Calculations on Zn2CdHg4STe6 [Cm] with PET-MAD-S 1.6 (machine-learned potential) yield a bulk modulus K of 43 GPa. Calculations on GaMg4Sn5 [P4/mmm] with PET-OMat-S (machine-learned potential) yield a bulk modulus K of 45 GPa.